{"formula": "Nb4CN3", "sg": "Pmm2", "case": "at a pressure of 6 GPa", "xc": "PBE", "density of states N(E) averaged over approximately EF ± 0.2 eV [states/eV per atom]": 0.382}
{"formula": "Ba3CaP2O", "sg": "P4/mmm", "xc": "PBEsol", "density of states N(E) averaged over approximately EF ± 0.2 eV [states/eV per atom]": 0.211}
{"formula": "TiReS3Se", "case": "sheet", "xc": "r²SCAN", "density of states N(E) averaged over approximately EF ± 0.2 eV [states/eV per atom]": 0.253}
{"formula": "Li2AgGe (lithium silver germanide)", "sg": "Fm-3m", "xc": "WC+SOC", "density of states N(E) averaged over approximately EF ± 0.2 eV [states/eV per atom]": 0.297, "average vF [10⁵ m/s]": 9.889}
{"formula": "dimanganese arsenide", "sg": "P4/nmm", "case": "ε_[110] = -2.4%, uniaxial", "measured": "unstrained Mn2As (P4/nmm): ordered moment 3.7 μB (for Mn, site I, neutron diffraction)", "xc": "PBEsol", "density of states N(E) averaged over approximately EF ± 0.2 eV [states/eV per atom]": 0.668, "spin polarization around the Fermi energy [%]": -29.08, "largest local spin magnetic moment μ_spin [Bohr magnetons]": 2.816, "strain-induced change in total energy [meV/atom]": 6.054, "uniaxial stress (tension positive) [GPa]": -5.698}
{"formula": "WC-type NbN", "sg": "P-6m2", "case": "+0.75% shear strain between [0001] and [1-100]", "xc": "PBEsol", "density of states N(E) averaged over approximately EF ± 0.2 eV [states/eV per atom]": 0.119, "strain-induced change in total energy [meV/atom]": 0.444, "σ_shear [GPa]": 1.781}
{"formula": "delta-SnAu", "case": "ε_[11-20] = +2%, uniaxial", "xc": "WC", "density of states N(E) averaged over approximately EF ± 0.2 eV [states/eV per atom]": 0.328, "average vF [10⁵ m/s]": 11.46}
{"formula": "Sr2NbTiO6", "sg": "P4/mmm", "case": "+3% biaxial strain in the (110) plane", "xc": "rev-vdW-DF2", "remark": "doubtful: the k-mesh, or the interpolation on it, may be too coarse", "density of states N(E) averaged over approximately EF ± 0.2 eV [states/eV per atom]": 0.202}
{"formula": "AgInSSe", "sg": "R3m", "xc": "PBE+D3(BJ)", "density of states N(E) averaged over approximately EF ± 0.2 eV [states/eV per atom]": 0.242, "average vF [10⁵ m/s]": 3.892}
{"formula": "CsCl-type ZrCu", "case": "uniaxial strain ∥ [110]: +1%, transverse dimensions constant", "xc": "r²SCAN", "density of states N(E) averaged over approximately EF ± 0.2 eV [states/eV per atom]": 1.402, "average vF [10⁵ m/s]": 2.874, "strain-induced change in total energy [meV/atom]": 0.804, "uniaxial stress (tension positive) [GPa]": 1.618}
{"formula": "Zn2Bi intermetallic", "sg": "P63/mmc", "xc": "PBE", "density of states N(E) averaged over approximately EF ± 0.2 eV [states/eV per atom]": 0.459}
{"formula": "PtPd2NiSi4 (platinum palladium nickel silicide)", "sg": "Pm", "case": "ε_[010] = +2.25%, uniaxial", "xc": "PBEsol", "density of states N(E) averaged over approximately EF ± 0.2 eV [states/eV per atom]": 0.282}